DFT results

## Hf8N5 (001) surface (#115)
r²SCAN results
remark: on the Hf2N side of (001), next to Hf
H2O dissociated-state energy with the fragments next to each other (r2SCAN meta-GGA): -2.60 eV

## Au3BaGe (112) surface (#107)
r²SCAN results
remark: on the Ge side of (112), O next to Ba and Ge, H to Ge
H2O dissociated-state energy with the fragments next to each other (r2SCAN meta-GGA): -0.55 eV

## Hf4ZrN4 (I4/m), (001) surface
r²SCAN results
remark: on (001), O next to Hf, H to Hf and Zr
H2O dissociated-state energy with the fragments next to each other (r2SCAN meta-GGA): -2.53 eV

## YRu2B2 (Fddd), (101) surface
r²SCAN results
remark: on (101), O next to Y, H to B and Ru
H2O dissociated-state energy with the fragments next to each other (r2SCAN meta-GGA): -2.46 eV

## Pt4Ni4Fe (301) surface (#139)
r²SCAN results
remark: on (301), O next to Fe and Ni, H to Ni and Pt
H2O dissociated-state energy with the fragments next to each other (r2SCAN meta-GGA): -1.12 eV

## Ru2TaTi (110) surface (#225)
r²SCAN results
remark: on (110), O next to Ti, H to Ru and Ta
H2O dissociated-state energy with the fragments next to each other (r2SCAN meta-GGA): -1.98 eV

## WTaB (010) surface (#8)
r²SCAN results
remark: on (010), O next to Ta, H to W
H2O dissociated-state energy with the fragments next to each other (r2SCAN meta-GGA): -2.58 eV

## Mo3W2Ta4 (110) surface (#139)
r²SCAN results
remark: on (110), O next to Mo and Ta, H to Mo, Ta and W
H2O dissociated-state energy with the fragments next to each other (r2SCAN meta-GGA): -2.84 eV

## Th6Mn23-type Fe23Zr6 (100) surface (#225)
r²SCAN results
remark: on the Zr4Fe3 side of (100), O next to Fe and Zr, H to Zr
H2O dissociated-state energy with the fragments next to each other (r2SCAN meta-GGA): -3.29 eV

## TaHfC2 (10-14) surface (#166)
r²SCAN results
remark: on (10−14), O next to Hf, H to C
H2O dissociated-state energy with the fragments next to each other (r2SCAN meta-GGA): -1.03 eV

## TiGeSi (Cmcm), (131) surface
r²SCAN results
remark: on (131), O next to Ti, H to Si
H2O dissociated-state energy with the fragments next to each other (r2SCAN meta-GGA): -1.34 eV

## Hf2CN (R-3m), (10-14) surface
r²SCAN results
remark: on (10−14), O next to Hf, H to C
H2O dissociated-state energy with the fragments next to each other (r2SCAN meta-GGA): -1.36 eV

## RuMnAs2 (10-1) surface (#11)
r²SCAN results
remark: on (10−1), next to Mn
H2O dissociated-state energy with the fragments next to each other (r2SCAN meta-GGA): -0.61 eV

## Hf5CN4 (10-110) surface (#166)
r²SCAN results
remark: on (1 0 −1 10), O next to Hf, H to C
H2O dissociated-state energy with the fragments next to each other (r2SCAN meta-GGA): -1.47 eV

## NbHfB3 (010) surface (#63)
r²SCAN results
remark: on (010), next to Nb
H2O dissociated-state energy with the fragments next to each other (r2SCAN meta-GGA): -3.37 eV

## AlTiHf (11-20) surface (#164)
r²SCAN results
remark: on (11−20), O next to Hf and Ti, H to Al, Hf and Ti
H2O dissociated-state energy with the fragments next to each other (r2SCAN meta-GGA): -2.95 eV